DFT results

dissociative electron capture by CH3CF=CH2 in the gas phase to give CH2CFCH2⁻ and atomic hydrogen, parent molecule: 2-fluoropropene; CCSD(T)//ωB97X-D3(BJ) (remark: not checked against measurements); 0 K thermochemical limit for the reaction: 2.95 eV